{"compound": "triclinic As₄Ba₃Ir₃NiRu₂Sb₂", "space_group": "P1, no. 1", "method": "HSE06", "remark": "doubtful: it includes the strain energy of another functional's geometry", "energy of mixing from Ba3NiRu2Ir3As6 and Ba3NiRu2Ir3Sb6 in the F222 structure [meV/atom]": 13.05}